First-principles data

Compound  Space group  Method  Result
NH4CuWSe4  P1  r2SCAN+rVV10  nearest neighbours (N–H) 1.02 Å; nearest neighbours (W–Se) 2.33 Å; nearest neighbours (Cu–Se) 2.40 Å
Rb2MnIr3O12  R-3m  r2SCAN  nearest neighbours (Mn–O) 1.86 Å; nearest neighbours (Ir–O) 1.87 Å; nearest neighbours (Rb–O) 3.06 Å
Pd6CuAl2  Fmmm  r2SCAN  nearest neighbours (Pd–Al) 2.52 Å; nearest neighbours (Pd–Cu) 2.58 Å
AuTiS2  P63/mmc  r2SCAN  nearest neighbours (Au–S) 2.31 Å; nearest neighbours (Ti–S) 2.45 Å
LaRh3Si2  Imma  r2SCAN  nearest neighbours (Rh–Si) 2.42 Å; nearest neighbours (La–Rh) 3.13 Å
C11H9ClN2O2  P-1  r2SCAN+rVV10  nearest neighbours (C–Cl) 1.74 Å
Zn  R-3m  r2SCAN  nearest neighbours (Zn–Zn) 2.59 Å
RbK2CmV2O8  P-3m1  r2SCAN  nearest neighbours (V–O) 1.65 Å; nearest neighbours (Cm–O) 2.32 Å; nearest neighbours (K–O) 2.58 Å; nearest neighbours (Rb–O) 3.08 Å
Ni2VO3(PO4)  Cm  r2SCAN+U  nearest neighbours (P–O) 1.53 Å; nearest neighbours (V–O) 1.70 Å; nearest neighbours (Ni–O) 2.00 Å
ScNbSi  P4/nmm  r2SCAN  nearest neighbours (Nb–Si) 2.72 Å; nearest neighbours (Sc–Si) 2.84 Å
Sr9Bi3N2  P-3m1  r2SCAN+rVV10  nearest neighbours (Sr–N) 2.51 Å; nearest neighbours (Sr–Bi) 3.70 Å
ScZnGa  P63/mmc  r2SCAN  nearest neighbours (Zn–Ga) 2.47 Å; nearest neighbours (Sc–Zn) 2.96 Å
Sc2Te2S2O13  P-1  r2SCAN  nearest neighbours (S–O) 1.46 Å; nearest neighbours (Te–O) 1.82 Å; nearest neighbours (Sc–O) 1.94 Å
UO2(NO3)2·6H2O  Cmc21  r2SCAN+rVV10  nearest neighbours (H–O) 0.97 Å; nearest neighbours (N–O) 1.22 Å; nearest neighbours (U–O) 1.77 Å
CaGa2Sn  P4/mmm  r2SCAN  nearest neighbours (Ca–Ga) 3.14 Å; nearest neighbours (Ga–Sn) 3.14 Å
Y2HfNbN4  P2/m  r2SCAN  nearest neighbours (Hf–N) 2.25 Å; nearest neighbours (Nb–N) 2.26 Å; nearest neighbours (Y–N) 2.40 Å
Ho7Rh3  P63mc  r2SCAN  nearest neighbours (Ho–Rh) 2.76 Å
SrAu4Sn  F-43m  r2SCAN  nearest neighbours (Au–Au) 2.83 Å; nearest neighbours (Au–Sn) 3.32 Å; nearest neighbours (Sr–Au) 3.32 Å
Zr2CS  R3m  r2SCAN  nearest neighbours (Zr–C) 2.29 Å; nearest neighbours (Zr–S) 2.69 Å
B2 YAu  -  r2SCAN  nearest neighbours (Y–Au) 3.10 Å
Cs2CeCl5  Pnma  r2SCAN+U  nearest neighbours (Ce–Cl) 2.77 Å; nearest neighbours (Cs–Cl) 3.43 Å
Cs3Tl2NpBr9  P-3m1  r2SCAN+rVV10  nearest neighbours (Np–Br) 2.76 Å; nearest neighbours (Tl–Br) 3.01 Å; nearest neighbours (Cs–Br) 3.73 Å
KNpVBr6  P-31c  r2SCAN+U+rVV10  nearest neighbours (V–Br) 2.66 Å; nearest neighbours (Np–Br) 2.89 Å; nearest neighbours (K–Br) 3.21 Å
Hf3As  C2/c  r2SCAN  nearest neighbours (Hf–As) 2.71 Å
AgMgNiF6  C2/c  r2SCAN+U  nearest neighbours (Mg–F) 1.93 Å; nearest neighbours (Ni–F) 1.96 Å; nearest neighbours (Ag–F) 2.13 Å
Eu2(C4O4)2(C2O4)·4H2O  P21/c  r2SCAN+rVV10  nearest neighbours (H–O) 0.97 Å; nearest neighbours (C–O) 1.24 Å; nearest neighbours (Eu–O) 2.40 Å
CaMg14VO16  P4/mmm  r2SCAN+U  nearest neighbours (Mg–O) 2.01 Å; nearest neighbours (Ca–O) 2.14 Å; nearest neighbours (V–O) 2.14 Å
RbNp2Br7  Cmmm  r2SCAN+rVV10  nearest neighbours (Np–Br) 2.88 Å; nearest neighbours (Rb–Br) 3.54 Å
Rb2Li2PaS4  C2/m  r2SCAN+rVV10  nearest neighbours (Li–S) 2.42 Å; nearest neighbours (Pa–S) 2.73 Å; nearest neighbours (Rb–S) 3.38 Å
Ba2RhCu  P63/mmc  r2SCAN+rVV10  nearest neighbours (Rh–Cu) 2.52 Å; nearest neighbours (Ba–Rh) 3.24 Å
NbZn16  Cmcm  r2SCAN  nearest neighbours (Zn–Zn) 2.47 Å; nearest neighbours (Nb–Zn) 2.75 Å
Fe2Ni3Pt3  Pmmm  r2SCAN  nearest neighbours (Fe–Ni) 2.56 Å; nearest neighbours (Ni–Pt) 2.57 Å